Simulation summary

Compound; System; Method; Remark; Electronic energy of the reactant complex relative to the separated reactants [kJ/mol]; Electronic energy of the transition state relative to the separated reactants (Si-O forms, Si-Ge breaks and 2 H transfers) [kJ/mol]; Electronic energy of the product complex relative to the separated reactants [kJ/mol]
acid hydrolysis of the Si–Ge bond in the SiGe cluster model Si(GeH₃)₃-GeH₃ by aqueous H₃O⁺; 3 further explicit waters, etchant at 1 mol/L, direct path with no adduct; ωB97M-V/SMD//B3LYP-D4; "this method missed its lab check; probably too high, as the hydronium must stay beside the bond"; -27.7; 125.3; -46.0